Computed values

hydroxylated m-ZrO2(-111), bridging OH coverage 4.5 nm⁻², HfCl4 adsorbed on a full inhibitor layer of bis(dimethylamino)dimethylsilane (bound by SiMe2(NMe2)2 + H* → SiC4H12N* + C2H7N; 2.3 per nm²), less one molecule per cell,, 1.33 nm² supercell by r2SCAN+rVV10 → nearest-neighbour distance from the molecule's Cl to surface Zr 2.70 Å, nearest-neighbour distance from the molecule's Hf to surface O 1.98 Å, precursor Hf height above the top non-hydrogen atom of the undisturbed layer -1.8 Å, net QTAIM (Bader) charge of the adsorbed species -0.21 e